* rhombohedral CdB$_2$GeO$_6$ (space group R$\bar{3}$, no. 148): MACE-MPA-0 (machine-learned potential) bulk modulus K 136 GPa
* rhombohedral In$_3$Se$_3$S (space group R$\bar{3}$m, no. 166): SevenNet-0 (machine-learned potential) bulk modulus K 49 GPa
* tetragonal ordered Cd$_{0.25}$Mg$_{0.75}$Se (space group I$\bar{4}$2m, no. 121): MACE-MPA-0 (machine-learned potential) bulk modulus K 46 GPa
* cubic ordered Ba$_{0.25}$Ca$_{0.75}$O (space group Pm$\bar{3}$m, no. 221), lattice parameters set to SrCa$_3$O$_4$ values: PBEsol+D3 bulk modulus K 149 GPa
* orthorhombic CuMnLaP$_2$ (space group F222, no. 22): MACE-MPA-0 (machine-learned potential) bulk modulus K 81 GPa
* SrAgAl (space group P-62m), on the lattice of SrAgIn: PBEsol bulk modulus K 30 GPa
* rhombohedral Ir$_2$Sc$_4$Cd (space group R$\bar{3}$m, no. 166): PBEsol bulk modulus K 117 GPa
* rhombohedral TaRb$_3$SeTe$_3$ (space group R3m, no. 160): PET-OMat-S (machine-learned potential) bulk modulus K 11 GPa
* rhombohedral NiCoFeMn (space group R3m, no. 160): PET-OMat-S (machine-learned potential) bulk modulus K 25 GPa
* Hf2Si (space group Pnma): SevenNet-0 (machine-learned potential) bulk modulus K 137 GPa
* monoclinic Sc$_3$As$_2$Se (space group C2/m, no. 12), C2/m ordering: MACE-MPA-0 (machine-learned potential) bulk modulus K 76 GPa
* hexagonal indium selenobromide (space group P6$_3$mc, no. 186): rev-vdW-DF2 (remark: doubtful: the cell is unstable against strain in DFT) bulk modulus K 24 GPa